DFT results

[r²SCAN] trigonal LiPaUO₆ (P3₁12): magnetic moment = 0.00 μB per atom
[r²SCAN] orthorhombic SrSc₂SiO₆ (Cmc2₁): calculated least direct gap = 5.01 eV
[r2SCAN+rVV10] monoclinic Ga₂AlSbTe₆ (C2/m): density = 5.31 g/cm³, energy above competing phases = 55 meV/atom, cohesive energy = 3.06 eV/atom
[r2SCAN+rVV10] rock-salt CdTe (Fm-3m), (311) surface (remark: perhaps lowered by a distortion): surface energy = 0.40 J/m²
[r²SCAN] orthorhombic Ba₃Cu₂O₅ (P222₁): formation energy = -1.95 eV per atom
[r2SCAN+rVV10] orthorhombic SiNBr (Pbca), (100) surface: surface energy = 0.13 J/m²
[r²SCAN] monoclinic LiMgCr₆GaC₃ (P2/m): magnetic moment = 0.00 μB per atom
[HSE] monoclinic In₂W₂O₇ (C2/c): calculated band gap = 1.85 eV